DFT results

With DFT (r2SCAN), we obtain for NaTa2N3 [P63/mmc] a shear modulus G of 107 GPa and a Young's modulus of 263 GPa.
Calculations on Zr₇C₆ [R3̄m] with DFT (r2SCAN) yield a formation enthalpy of -0.94 eV/atom.
Calculations on LaGa3Te6 [I4/mcm] with r2SCAN+rVV10 yield a net magnetization of 0.00 Bohr magnetons per atom.
Calculations on the (0001) surface plane of Mg₂Ni₂Ta₂O₉ [P3̄c1] with DFT (r2SCAN) yield an E_vac − E_VBM of 5.54 eV.
Calculations on the (100) surface of BaZr4N6 [C2/c] with DFT (r2SCAN) (remark: may be polar) yield a γ_surf of 1.83 J/m^2.
With DFT (r2SCAN), we obtain for Mn₃Pd₆Pb [P4/mmm] a largest atomic magnetic moment of 4.10 μB, a magnitude of the spin polarization at the Fermi level of 35 % and an energy gain of the FM state over the most stable alternative spin configuration of -174 meV per magnetic atom.
With DFT (r2SCAN), we obtain for Y₇ThB₁₆ [P6/mmm] a calculated density of 5.74 g cm⁻³, an energy relative to competing phases of 31 meV per atom, an E_coh per atom of 6.17 eV/atom and a density of states at the Fermi level of 0.33 per eV per atom.
Calculations on Ba₃Ta₅ReO₉(PO₄)₆ [P1] with DFT (r2SCAN) yield a calculated density of 5.57 g cm⁻³ and an E_coh per atom of 6.33 eV/atom.
Calculations on K₂Nb₅O₈ [P4mm] with DFT (r2SCAN) yield a formation enthalpy of -2.38 eV/atom.
Calculations on CuAu-ordered Ga₂SbAs with r2SCAN+rVV10 yield a net magnetization of 0.00 Bohr magnetons per atom.
Calculations on the (201) surface plane of Fe₄B [P4̄2₁c] with DFT (r2SCAN) yield an electron work function of 3.99 eV.
With DFT-PBEsol, we obtain for the (150) surface plane of CrB-type tantalum monoboride a γ_surf of 3.91 J/m^2.
Calculations on Ta7Mo5Os4 [P-43m] with DFT (r2SCAN) yield a formation enthalpy of -0.38 eV/atom.
Calculations on RaMg₂As₂ [P3̄m1] with DFT (r2SCAN) yield a calculated density of 5.01 g cm⁻³, an energy relative to competing phases of -106 meV per atom and an E_coh per atom of 3.21 eV/atom.
Calculations on the (111̄) surface plane of Hf₂O₂SeS [P2₁] with DFT (r2SCAN) yield a γ_surf of 0.85 J/m^2.
Calculations on Be₃VN₃ [P6̄m2] with DFT (r2SCAN) yield a net magnetization of 0.00 Bohr magnetons per atom.
Calculations on the (110) surface plane of NiCuZnAl [F4̄3m] with RPBE yield an E_ads(H) from RPBE of -0.09 eV.
With DFT (r2SCAN), we obtain for the (0001) surface plane of Nb₂AuC [P6₃/mmc] (remark: on the Nb side of (0001), with the saddle 0.42 eV below the gas) a r2SCAN E_act for surface dissociation of H₂O (gas-phase initial state) of 0.00 eV.
Calculations on Sr₃₉LaCu₁₅HgO₆₄ [Cm] with r2SCAN+U yield a formation enthalpy of -2.31 eV/atom.
With DFT (r2SCAN), we obtain for Er2RhB6 [Pbam] (remark: 4f moments left out) a net magnetization of 0.00 Bohr magnetons per atom.
With r2SCAN+rVV10, we obtain for Ti2Tc2O11 [R-3m] a shear modulus G of 28 GPa and a Young's modulus of 68 GPa.
With DFT (r2SCAN), we obtain for Lu2Ge2O7 [P41212] an energy relative to competing phases of 18 meV per atom.
Calculations on In₃GaSb₄ [P4̄3m] with r2SCAN+rVV10 yield a calculated density of 5.66 g cm⁻³, an energy relative to competing phases of 12 meV per atom and an E_coh per atom of 2.96 eV/atom.
Calculations on Nb6As5S4 [P-62m] with B3LYP yield a formation enthalpy of -0.75 eV/atom.